Relaxed structures from a DFT study of Si on C's site in SiC (F-43m); 3C polytype

They can include metastable forms, forms that only their symmetry keeps from distorting, and reference structures, such as a clean host or a free molecule. Many lattices were held, and may come from another functional. Learned potentials proposed many of the starting structures, and made any amorphous part.

A supercell with the defect (107 C and 109 Si atoms, charge +1, net moment 1 μB), relaxed in HSE06:
216
Lattice="0 13.0701 0 -13.0701 0 0 0 0 13.0701" pbc="T T T"
Si -10.9 2.173 0.005
Si -6.532 2.165 0.025
Si -2.134 2.172 0.045
Si -13.065 4.359 0.006
Si -8.754 4.363 0.039
Si -4.343 4.35 0.024
Si -10.898 6.541 0.006
Si -2.173 6.538 0.003
Si -6.544 6.568 0.034
Si -13.069 8.713 0.003
Si -8.72 8.719 0.006
Si -4.351 8.719 0.002
Si -10.892 10.889 0.004
Si -6.537 10.887 0.006
Si -2.171 10.885 0.007
Si -4.351 13.028 0.044
Si -13.063 13.062 0.008
Si -8.717 13.065 0.004
C -11.98 1.085 1.095
C -7.63 1.083 1.097
C -3.259 1.082 1.101
C -9.819 3.261 1.105
C -5.445 3.265 1.095
C -1.065 3.27 1.114
C -11.979 5.448 1.092
C -7.628 5.446 1.093
C -3.262 5.45 1.096
C -9.803 7.624 1.09
C -5.44 7.635 1.101
C -1.087 7.626 1.09
C -11.98 9.801 1.091
C -7.627 9.8 1.091
C -3.264 9.801 1.093
C -9.804 11.977 1.091
C -5.448 11.958 1.112
C -1.086 11.977 1.094
Si -13.06 2.175 2.19
Si -8.718 2.172 2.186
Si -4.351 2.173 2.186
Si -10.9 4.36 2.186
Si -6.535 4.356 2.185
Si -2.17 4.359 2.185
Si -13.068 6.539 2.178
Si -8.72 6.541 2.185
Si -4.351 6.538 2.185
Si -10.893 8.715 2.18
Si -6.538 8.719 2.184
Si -2.174 8.714 2.179
Si -13.068 10.889 2.181
Si -8.717 10.889 2.179
Si -4.354 10.882 2.189
Si -10.893 13.065 2.18
Si -6.537 13.062 2.185
Si -2.171 13.063 2.188
C -9.808 1.085 3.267
C -5.446 1.087 3.269
C -1.086 1.086 3.27
C -11.979 3.267 3.266
C -7.627 3.267 3.267
C -3.265 3.268 3.269
C -9.805 5.448 3.265
C -5.445 5.448 3.267
C -1.084 5.45 3.266
C -11.98 7.626 3.266
C -7.627 7.626 3.265
C -3.264 7.629 3.266
C -9.804 9.801 3.266
C -5.445 9.801 3.266
C -1.087 9.803 3.268
C -11.981 11.978 3.268
C -7.629 11.976 3.267
C -3.265 11.977 3.27
Si -10.903 2.175 4.347
Si -13.061 4.361 4.347
Si -2.17 6.543 4.349
Si -4.353 8.724 4.347
Si -6.539 10.884 4.349
Si -6.538 2.176 4.354
Si -2.173 2.176 4.354
Si -8.72 4.359 4.351
Si -4.353 4.36 4.354
Si -10.892 6.539 4.354
Si -6.537 6.541 4.352
Si -13.068 8.716 4.354
Si -8.717 8.714 4.355
Si -10.894 10.889 4.355
Si -2.175 10.892 4.357
Si -8.721 13.062 4.35
Si -4.354 13.066 4.354
Si 0 13.066 4.358
C -11.983 1.086 5.442
C -7.634 1.084 5.436
C -3.266 1.089 5.444
C -9.827 3.27 5.422
C -5.447 3.27 5.443
C -1.07 3.267 5.426
C -11.98 5.45 5.44
C -7.629 5.451 5.439
C -3.26 5.455 5.435
C -9.804 7.626 5.443
C -5.447 7.647 5.422
C -1.086 7.629 5.442
C -11.981 9.803 5.444
C -7.628 9.802 5.442
C -3.265 9.806 5.443
C -9.806 11.977 5.443
C -5.445 11.966 5.431
C -1.09 11.981 5.446
Si -2.178 0 6.535
Si -13.067 2.176 6.53
Si -8.759 2.173 6.491
Si -4.356 2.183 6.523
Si -10.899 4.359 6.527
Si -6.539 4.362 6.517
Si -2.14 4.368 6.497
Si -13.063 6.544 6.527
Si -8.716 6.538 6.53
Si -4.35 6.578 6.491
Si -10.892 8.715 6.53
Si -6.536 8.719 6.528
Si -2.171 8.723 6.528
Si -8.721 10.885 6.528
Si -4.355 10.89 6.532
Si -0.001 10.893 6.532
Si -6.546 13.039 6.503
Si -10.901 13.063 6.528
C -9.814 1.082 7.617
C -5.448 1.052 7.585
C -1.087 1.088 7.623
C -11.982 3.268 7.621
C -7.691 3.271 7.56
C -3.215 3.27 7.573
C -9.81 5.451 7.619
C -5.445 5.509 7.56
C -1.078 5.455 7.616
C -11.98 7.63 7.62
C -7.628 7.629 7.62
C -3.259 7.636 7.616
C -9.806 9.801 7.621
C -5.446 9.804 7.622
C -1.086 9.806 7.621
C -11.983 11.977 7.621
C -7.633 11.972 7.619
C -3.267 11.981 7.624
Si -6.733 2.029 8.561
Si -4.196 4.542 8.553
Si -10.9 2.173 8.708
Si -2.165 2.181 8.713
Si -13.067 4.36 8.71
Si -8.74 4.352 8.7
Si -10.899 6.539 8.708
Si -6.528 6.555 8.7
Si -2.134 6.578 8.706
Si -13.061 8.725 8.71
Si -8.716 8.719 8.708
Si -4.351 8.72 8.708
Si -10.902 10.882 8.71
Si -6.538 10.889 8.711
Si -2.175 10.89 8.712
Si -8.758 13.028 8.708
Si -13.068 13.066 8.711
Si -4.359 13.061 8.718
C -7.69 1.029 9.806
C -3.224 1.049 9.805
C -11.982 1.087 9.803
Si -5.417 3.247 9.777
C -9.809 3.266 9.801
C -1.086 3.269 9.804
C -11.981 5.448 9.802
C -7.658 5.476 9.789
C -3.203 5.509 9.801
C -9.815 7.637 9.797
C -5.444 7.628 9.8
C -1.066 7.648 9.804
C -11.979 9.801 9.802
C -7.626 9.802 9.802
C -3.266 9.804 9.803
C -9.826 11.958 9.805
C -5.448 11.979 9.805
C -1.073 11.965 9.802
Si -13.068 2.175 10.895
Si -8.741 2.165 10.889
Si -10.9 4.357 10.892
Si -2.16 4.362 10.896
Si -13.065 6.541 10.894
Si -8.75 6.569 10.9
Si -4.344 6.555 10.884
Si -10.899 8.72 10.895
Si -6.534 8.719 10.891
Si -2.171 8.719 10.893
Si -13.063 10.883 10.896
Si -8.719 10.886 10.894
Si -4.354 10.889 10.895
Si -2.145 13.038 10.903
Si -10.899 13.062 10.894
Si -6.539 13.054 10.897
Si -4.201 2.027 11.086
Si -6.723 4.528 11.075
C -5.448 1.028 12.046
C -9.811 1.083 11.987
C -1.079 1.083 11.99
C -11.981 3.267 11.984
C -7.666 3.252 12.021
C -3.202 3.27 12.048
C -9.807 5.447 11.984
C -5.433 5.472 12.01
C -1.082 5.45 11.986
C -11.978 7.627 11.983
C -7.626 7.627 11.982
C -3.263 7.629 11.984
C -9.804 9.8 11.983
C -5.446 9.802 11.983
C -1.085 9.801 11.985
C -11.981 11.975 11.985
C -7.629 11.974 11.986
C -3.262 11.972 11.989
